Computed values

trigonal ordered W0.25Mo0.75SeTe (P3m1) by SevenNet-l3i5+D3(BJ) (machine-learned potential) (remark: without LO-TO splitting) -> top zone-centre optical mode 327 1/cm